Simulation summary

Crystal & Symmetry & System & Theory & Result \\
\hline
ordered Hf$_{0.25}$Zr$_{0.5}$Ti$_{0.25}$O$_{2}$ & Cmm2 & +2.4% biaxial strain in the (001) plane, other dimensions held & PET-MAD-S 1.6+D3(BJ) (machine-learned potential) & strain energy 18.62 meV atom⁻¹; average in-plane stress (tensile positive) 9.675 GPa \\
ordered W$_{0.5}$Mo$_{0.5}$PI & Pmc2$_{1}$ & at 4 GPa & r2SCAN+rVV10 & average DOS within approximately ±0.4 eV of the Fermi level 0.536 states/eV per atom \\
Rb$_{2}$Mg$_{2}$SbBi & P4mm & +1% uniaxial strain along [001] & GW (G0W0 from PBE) & computed E$_{g}$ (direct) 0.958 eV \\
SnS2 & - & sheet, +1.5% biaxial strain in its plane & PW91 & EA 5.40 eV \\
ordered In$_{0.25}$Ga$_{0.25}$Al$_{0.5}$P & Pm & +0.75% uniaxial strain along [010] & GFN1-xTB (tight binding) & volume per atom 22.8 Å^3/atom \\
ZnPbO$_{2}$ & P4mm & - & rev-vdW-DF2 & volume per atom 16.4 Å^3/atom \\
MgZnO2 & Ima2 & +2.25% uniaxial strain along [010] & GGA-PBEsol & electron band mass 0.25 m₀ \\
Heusler Ni$_{2}$MnSn & - & -1.6% biaxial strain in the (111) plane & LDA & computed bandgap energy 0.00 eV \\